Computed values

V5IrPt4 (space group P4/mmm) was studied in r2SCAN meta-GGA, where its modulus of elasticity in shear equals 136 GPa, its modulus of elasticity equals 341 GPa, its Poisson's ratio equals 0.25, its theoretical density equals 14.4 g/cc, its B equals 230 GPa and its universal anisotropic index equals 0.79.